First-principles data

## HfGeSi4N8 (P1)
GGA-PBEsol results
energy of mixing ΔE_mix (reference states: GeSi2N4 and HfSi2N4, both in space group Cc): 69.66 meV per atom